Simulation summary

Compound  Space group  System  expt.  Theory  Remark  Result
TaMoSe2Te2  P-6m2  -  -  LDA (VWN)  -  electronic density of states near the Fermi level (within about 0.2 eV) 0.788 states/eV per atom
Cs2HfCl3I3  R3m  -  -  PBE  -  E_f -1.93 eV atom⁻¹
Co2AuCu3Sn6  P312  +1.2% uniaxial strain along [11-20]  -  MACE-MPA-0 (machine-learned potential)  -  mean atomic volume 19.3 Å³/atom
Nb2S5  I4/mmm  -  -  SCAN  -  electronic density of states near the Fermi level (within about 0.2 eV) 0.405 states/eV per atom
Ge3Sn3N8  P-6  external pressure of 10 GPa  -  PBE  -  cell parameter a 8.222 Å; unit cell dimension c 3.202 Å; ρ 6.077 g/cc; average nearest-neighbor distance ⟨dNN⟩ 1.891 Å; ⟨dNN⟩ (Sn site, 4-fold coordination) 2.031 Å
Ta2SbAsS10  Pm  external pressure of 10 GPa  -  PBE  doubtful: the result may have an error that comes from the set-up or the analysis  average nearest-neighbor distance ⟨dNN⟩ 2.347 Å; average S-site bond length (first coordination sphere) 2.418 Å
Co2NiAl  P-6m2  -  -  PBE  -  mean atomic volume 11.7 Å³/atom
Mg17Gd6Sn6C  Fm-3m  -  -  PBE+U  -  E_f -0.23 eV atom⁻¹
SrPbCl4  R-3m  +3% uniaxial strain along [11-20]  -  PBE  -  lowest zone-centre optic mode frequency (negative when imaginary) 28.99 1/cm; orientationally averaged electronic relative permittivity εr,∞ 3.658; n∞ (orientational average) 1.913
VSnS3Se  P3m1  -  -  LDA  doubtful: it includes the strain energy of another functional's geometry  E_f -0.61 eV atom⁻¹
Fe3InO6  R3  -  -  PET-OMat-S (machine-learned potential)  -  bulk modulus K 172 GPa
Ti3SiSe8  C2/m  -2.4% biaxial strain in the (100) plane, other dimensions held  -  PBEsol  -  electronic density of states near the Fermi level (within about 0.4 eV) 0.351 states/eV per atom; energy difference ΔE with respect to the unstrained lattice 13.50 meV atom⁻¹; ⟨σ∥⟩ (tension positive) -4.584 GPa
NbMoS3Se  P3m1  -  -  GFN1-xTB (tight binding)  doubtful: it relaxed to a cell whose proportions differ from the given one's by over 8%  electronic density of states near the Fermi level (within about 0.4 eV) 0.497 states/eV per atom
RuN  P-62m  with the lattice vectors of TaN  -  revPBE  -  net magnetic moment μ 0.17 μ_B/atom
WTaTe4  P-3m1  -  -  LDA  -  electronic density of states near the Fermi level (within about 0.4 eV) 0.438 states/eV per atom
Sb2Se3  P21/m  -  Sb2Se3 (orthorhombic, Pnma): band gap 1.2 eV  PBE  -  calculated energy band gap 0.27 eV